(Al₂O₃)₀.₅₃(Y₂O₃)₀.₄₇ glass | r2SCAN+rVV10 (remark: a learned potential made the glass) | gravimetric density: 4.204 g/cc | E-modulus: 126.095 GPa | average cation coordination: 5.354 | average bond length d_avg: 2.086 angstrom | energy of formation ΔEf: -3.533 eV/atom